Calculated properties

AlPa2TaN6 [P21/c] by r²SCAN => bulk modulus 241 GPa
KTa4Si8N16 [P-6m2] by r²SCAN => bulk modulus 96 GPa
Mg₂PBr [#33] by r²SCAN => bulk modulus 35 GPa
Be2AlCN [P63/mmc] by r²SCAN => bulk modulus 208 GPa